When Zr4Ir2Co (R-3m) is calculated with PET-OMat-S (machine-learned potential), the elastic constant C44 is 40.53 GPa, the Poisson's ratio (Hill average) is 0.394, the longitudinal speed of sound in a polycrystal is 4.472 km/s, the transverse speed of sound in a polycrystal is 1.873 km/s and the elastic Debye temperature is 235.0 K.
We ran MACE-MPA-0 (machine-learned potential) on rhombohedral LaMoN2 (R-3m) and found that its elastic constant C44 is 111.7 GPa, its Poisson's ratio (Hill average) is 0.317, its longitudinal speed of sound in a polycrystal is 6.165 km/s, its transverse speed of sound in a polycrystal is 3.192 km/s and its elastic Debye temperature is 449.1 K.
We ran MACE-MPA-0 (machine-learned potential) on Zn2GeSnAs4 (I-42m) and found that its elastic constant C44 is 32.84 GPa, its Poisson's ratio (Hill average) is 0.316, its longitudinal speed of sound in a polycrystal is 4.246 km/s, its transverse speed of sound in a polycrystal is 2.201 km/s and its elastic Debye temperature is 251.4 K.
We ran PET-MAD-S 1.6 (machine-learned potential) on hexagonal zinc cyanamide (ZnCN2) (P63/mmc) and found that its elastic constant C44 is 17.37 GPa and its Poisson's ratio (Hill average) is 0.361.